First-principles data

Q: What does DFT (PBEsol) give for Co5 Ir1 Ni2 Si4 (I-42m)?
A: The bulk modulus is 209 GPa.

Task: estimate the HSE06+D3 result for Si1 Te2 (C2/c).
Answer: highest zone-centre vibration of the computed cell 427.8 cm⁻¹